* monoclinic Mg1 O1 Sc4 (C2/c, monoclinic): r2SCAN, with independent particles film extinction coefficient at 365 nm 1.98, film refractive index at 365 nm 1.72
* B2CN2 (Pmn21): HSE theoretical direct band gap 5.18 eV, D_calc 3.54 g cm⁻³, energy relative to the most stable decomposition products 130 meV/atom
* orthorhombic Cs2 S1 Te2 (Pnma, orthorhombic): r2SCAN+rVV10 average volume per atom 39.0 Å3/atom
* orthorhombic As3 Ga1 Mg1 Si1 (P2221, orthorhombic): r2SCAN+rVV10 formation energy from the elements -0.40 eV atom⁻¹
* tetragonal Li1 Po4 Te3 (P4/nmm, tetragonal): r2SCAN+rVV10 average volume per atom 33.8 Å3/atom
* monoclinic Cu2 O8 Sn1 Ti2 (C2/m, monoclinic): r2SCAN+U net magnetization 0.00 μB/atom
* NiBe2 (Fd-3m), spin-orbit: if heavy: r²SCAN α²F-weighted log-average phonon energy from r2SCAN, including any correction for SOC 34.7 meV, clean-limit London penetration depth (r2SCAN, with any spin-orbit correction) 38 nm, coherence length ξ of the defect-free superconductor from r2SCAN, with any correction for spin-orbit interaction 569 nm, product λ⟨ω²⟩ of EPC constant and mean square phonon frequency in r2SCAN, with any SOC correction 948 meV²
* rhombohedral B5 Be1 Zr3 (R32, rhombohedral), spin-orbit: if heavy: r²SCAN lowest principal value of ρe-ph at room temperature from r2SCAN with any correction for spin-orbit interaction 7.07 micro-ohm cm, ρ_max/ρ_min over directions (r2SCAN, SOC-corrected where applicable) 1.16, phonon-limited resistivity at 77 K from the Ziman formula (r2SCAN, including any spin-orbit correction) 0.40 micro-ohm cm, phonon-limited TCR at room temperature (r2SCAN, including any SOC correction) 0.504 % per K, Drude relaxation time at room temperature 23.8 fs, plasma energy ħω_p (r2SCAN) 5.27 eV
* Sr2AlRhO6 (Fm-3m): r²SCAN D_calc 5.87 g cm⁻³, energy relative to the most stable decomposition products -19 meV/atom, cohesive energy 5.39 eV atom⁻¹, total density of states (TDOS) at EF 0.28 per eV per atom
* LiHg2GaS4 (I-42m): HSE06+D3 average volume per atom 21.9 Å3/atom
* monoclinic Ca1 Pr2 Y1 Zn2 (P21/m, monoclinic): r²SCAN D_calc 5.29 g cm⁻³, energy relative to the most stable decomposition products 30 meV/atom, total density of states (TDOS) at EF 0.77 per eV per atom
* monoclinic F1 O1 Y1 (P2/c, monoclinic): r²SCAN net magnetization 0.00 μB/atom
* monoclinic As1 Be1 Bi1 Cs4 (P21/m, monoclinic), temperature: 300: Boltzmann equation in PET-MAD, on a structure that the potential relaxed and DFT didn't average phonon thermal conductivity at room temperature from Boltzmann transport with an ML potential 0.32 W m-1 K-1, lattice thermal conductivity (LTC) along the highest-LTC direction, MLFF-based BTE, 300 K 0.33 W m-1 K-1, lattice thermal conductivity along the least conductive direction at room temperature (BTE, machine-learned potential) 0.30 W m-1 K-1, lattice thermal conductivity anisotropy ratio κ_max/κ_min at room temperature (BTE, machine-learned potential) 1.10, isotropic average of κl at room temperature in the absence of isotopic disorder (MLFF-based Boltzmann transport calculation) 0.32 W m-1 K-1, mean ratio of phonon linewidth to phonon frequency at room temperature from the Boltzmann equation with MLIP force constants 6.68 %
* cubic Ba1 Cr1 O6 Sr1 W1 (F-43m, cubic), double counting: following, bands: r2scan, kelvin: 600: r2SCAN+DMFT at 600 K, paramagnetic, with an assumed rate for phonons DMFT resistivity at 600 K 307 micro-ohm cm, DMFT Seebeck coefficient at 600 K -12 μV/K
* orthorhombic B4 Ir2 Rh3 Sr2 (F222, orthorhombic): r²SCAN net magnetization 0.00 μB/atom
* rhombohedral Mo6 O12 Pb1 (R-3, rhombohedral), (02-21) slab: r²SCAN E_surf 1.03 J/m^2
* hexagonal C1 Si2 Ti6 (P-62m, hexagonal): r²SCAN electrical resistivity of a square nanowire 8 nm wide at room temperature (r2SCAN) 13.1 micro-ohm cm
* Ca2CrRe2O12 (Pba2): r²SCAN ε_elec from r2SCAN 2.82
* trigonal Au3 Pd1 Sb4 (P-3m1, trigonal): r²SCAN logarithmic moment ω_log of the Eliashberg spectral function at the r2SCAN level 7.2 meV, λL (clean limit, r2SCAN) 45 nm, clean-limit coherence length (r2SCAN) 649 nm, relative width of the superconducting gap distribution on the Fermi surface (r2SCAN functional) 31 %, λ⟨ω²⟩ (r2SCAN) 51 meV²
* BaSr3In6Ga2Ge15 (R3), temperature: 300: r²SCAN proportion of heat-carrying phonon scattering due to four-phonon interactions in an r2SCAN BTE calculation at room temperature 9.8 %, Λ50 at room temperature (phonon BTE, r2SCAN) 17.5 nm
* tetragonal Hg1 Li1 Mg4 Si1 (P4/mmm, tetragonal), (112) slab: r²SCAN E_vac − EF 3.92 eV
* tetragonal N11 P6 Rb3 (P4bm, tetragonal): GGA-PBEsol shear modulus 95 GPa, elastic modulus (E) 234 GPa
* rhombohedral Ti1 W3 (R-3m, rhombohedral), (02-21) slab: r²SCAN E_vac − EF 4.09 eV
* cubic Mg6 Ni1 O8 (Fm-3m, cubic): r2SCAN+U average volume per atom 9.6 Å3/atom
* schafarzikite-type ZnSb2O4: r²SCAN shear modulus 18 GPa, elastic modulus (E) 49 GPa
* monoclinic Ac1 O4 V1 (P21/c, monoclinic): HSE theoretical E_gap 5.29 eV
* tetragonal As1 Na4 Sc1 (P4/nmm, tetragonal): r²SCAN average volume per atom 32.6 Å3/atom
* rhombohedral Ca2 Nb1 O6 Ti1 (R-3, rhombohedral): r2SCAN+rVV10 D_calc 4.49 g cm⁻³, energy relative to the most stable decomposition products 28 meV/atom, cohesive energy 6.63 eV atom⁻¹, total density of states (TDOS) at EF 0.25 per eV per atom
* trirutile Al2TeO6, temperature: 300, grain: 20: r²SCAN lattice thermal conductivity along the c axis at room temperature (BTE, r2SCAN) 35.70 W m-1 K-1
* orthorhombic Al1 As3 Na1 Sb1 (Pnma, orthorhombic), (101) slab: r2SCAN+rVV10 E_surf 0.66 J/m^2
* tetragonal Cu2 Lu5 Pt8 Sb8 Sn2 Y5 (I-4, tetragonal): r²SCAN bulk modulus B 104 GPa
* cubic Al1 Fe1 Mn1 Ti1 (F-43m, cubic): r²SCAN D_calc 5.60 g cm⁻³, cohesive energy 4.35 eV atom⁻¹, total density of states (TDOS) at EF 0.425 per eV per atom